First-principles data

At the rSCAN level, Ag6AsPS6 (space group R3) shows an electron effective mass of 0.48 m_e.

At the LAK level, β-NaFeO2-type MgSiN₂ (at 6 GPa) shows an electron effective mass of 0.38 m_e.

According to TASK, Mg4SSe3 (space group Pmm2) (remark: doubtful) has an electron effective mass of 0.33 m_e.

At the r²SCAN level, ordered PbSe₀.₅S₀.₅ (space group P4̄m2) shows an electron effective mass of 0.44 m_e.

At the TASK level, CB₄Cl₆O (space group R3m) (+4.5% shear strain between [11-20] and [0001]) (remark: doubtful) shows an electron effective mass of 5.28 m_e.

At the GGA-PBEsol level, ZrGeSiN₄ (space group Imma) (+1% biaxial strain in the (001) plane) (remark: doubtful: the gap is so narrow that the bands may be inverted) shows an electron effective mass of 0.37 m_e.

According to BLYP+D3, Zn₄SnSiO₈ (space group P3m1) has an electron effective mass of 0.26 m_e.

At the PBEsol+U level, MnZnSc₄Se₈ (space group F4̄3m) (remark: doubtful: the gap is so narrow that the bands may be inverted) shows an electron effective mass of 0.19 m_e.